Calculations on ordered GeTe0.5Se0.5 (P6_3mc) with DFT-r2SCAN yield a density of 5.36 g/cm³, an energy above competing phases of 16 meV/atom and a cohesive energy of 3.27 eV/atom.

With r2SCAN+D4, we obtain for S8ThZr3 (P-3m1) a density of 4.23 g/cm³ and an energy above competing phases of 84 meV/atom.

With DFT-r2SCAN, we obtain for CuIn8Mg2 (P4/mmm) a density of 6.65 g/cm³, an energy above competing phases of 44 meV/atom, a cohesive energy of 2.45 eV/atom and a states at Fermi level of 0.39 per eV per atom.

With DFT-r2SCAN, we obtain for B8FNSc6 (R3m) a density of 3.81 g/cm³, an energy above competing phases of 41 meV/atom, a cohesive energy of 6.23 eV/atom and a states at Fermi level of 0.28 per eV per atom.

Calculations on AsCsSiTe (P-1) with DFT-r2SCAN yield a density of 4.04 g/cm³, an energy above competing phases of 103 meV/atom and a cohesive energy of 3.17 eV/atom.

Calculations on ZnGeO3 (C2/m) with DFT-r2SCAN yield a density of 5.94 g/cm³ and a cohesive energy of 4.52 eV/atom.

Experimentally, BiNbO4 (phase not stated) has a density of 7.297 g/cm³ (from XRD lattice parameters). Calculations on BiNbO4 (bismuth orthoniobate) (Pnna) with DFT-r2SCAN yield a density of 7.24 g/cm³, an energy above competing phases of -38 meV/atom and a cohesive energy of 5.65 eV/atom.

With r2SCAN+rVV10, we obtain for CaHgMo2O8 (P21/c) a density of 5.98 g/cm³, an energy above competing phases of 36 meV/atom and a cohesive energy of 5.29 eV/atom.

Measurements on BaO2 (tetragonal, I4/mmm) find a density of 5.43 g/cm³. Calculations on BaO2 (barium dioxide) (P4_2/mnm) with DFT-r2SCAN yield a density of 5.20 g/cm³, an energy above competing phases of 69 meV/atom and a cohesive energy of 4.59 eV/atom.

Calculations on LiPd3RhZn3 (R-3m) with DFT-r2SCAN yield a density of 9.64 g/cm³, an energy above competing phases of 7 meV/atom, a cohesive energy of 3.53 eV/atom and a states at Fermi level of 0.18 per eV per atom.

With DFT-r2SCAN, we obtain for Y4NiAu3Pb4 (P-43m) a density of 10.04 g/cm³, an energy above competing phases of -10 meV/atom, a cohesive energy of 4.31 eV/atom and a states at Fermi level of 0.28 per eV per atom.

Calculations on Al6CsRh8Te2 (P4/mmm) with DFT-r2SCAN yield a density of 7.62 g/cm³, an energy above competing phases of 5 meV/atom, a cohesive energy of 5.13 eV/atom and a states at Fermi level of 0.35 per eV per atom.

With DFT-r2SCAN, we obtain for Ba4CaH4(CN2)3 (P4/mbm) a density of 3.94 g/cm³ and a cohesive energy of 4.77 eV/atom.

Calculations on Ir2Os (Immm) with DFT-r2SCAN yield a density of 22.51 g/cm³, an energy above competing phases of 14 meV/atom, a cohesive energy of 7.45 eV/atom and a states at Fermi level of 0.69 per eV per atom.

With DFT-r2SCAN, we obtain for CoNPd (P4/mmm) a density of 9.33 g/cm³, an energy above competing phases of 240 meV/atom, a cohesive energy of 4.32 eV/atom and a states at Fermi level of 0.67 per eV per atom.

Calculations on B70Mg34Th (P6/m) with DFT-r2SCAN yield a density of 2.96 g/cm³, an energy above competing phases of 26 meV/atom, a cohesive energy of 4.91 eV/atom and a states at Fermi level of 0.22 per eV per atom.

With DFT-r2SCAN, we obtain for Bi2SeSr4 (Pbam) a density of 5.13 g/cm³, an energy above competing phases of 85 meV/atom and a cohesive energy of 3.43 eV/atom.

With r2SCAN+U+rVV10, we obtain for Cu2O11V4 (C2/m) a density of 4.04 g/cm³ and an energy above competing phases of 69 meV/atom.

Experiment gives Co2Ge (hexagonal, P63/mmc) a density of 8.91 g/cm³. Calculations on Co2Ge (dicobalt germanide) (Cmcm) with DFT-r2SCAN yield a density of 9.01 g/cm³, a cohesive energy of 4.36 eV/atom and a states at Fermi level of 0.574 per eV per atom.

With r2SCAN+rVV10, we obtain for W10Mo5Tc3SnSb (Amm2) (no spin) a density of 14.47 g/cm³, a cohesive energy of 6.99 eV/atom and a states at Fermi level of 0.469 per eV per atom.

With DFT-r2SCAN, we obtain for CsS6Sc3Th2 (P-3m1) a density of 5.69 g/cm³, a cohesive energy of 5.52 eV/atom and a states at Fermi level of 0.492 per eV per atom.

In experiments on WB (I41/amd), the density is 16 g/cm³ (tetragonal, X-ray density) and the cohesive energy is 7.73 eV per atom (tetragonal, atomization energy from thermochemical data at 298 K). Calculations on α-tungsten monoboride with DFT-r2SCAN yield a density of 15.63 g/cm³, an energy above competing phases of -62 meV/atom, a cohesive energy of 7.46 eV/atom and a states at Fermi level of 0.28 per eV per atom.

Calculations on Ba2Br2PRb (P6_3/mmc) with DFT-r2SCAN yield a density of 3.93 g/cm³, an energy above competing phases of 9 meV/atom and a cohesive energy of 3.70 eV/atom.

Calculations on GePbPd (P2_13) with DFT-r2SCAN yield a density of 9.50 g/cm³, an energy above competing phases of 160 meV/atom, a cohesive energy of 3.71 eV/atom and a states at Fermi level of 0.45 per eV per atom.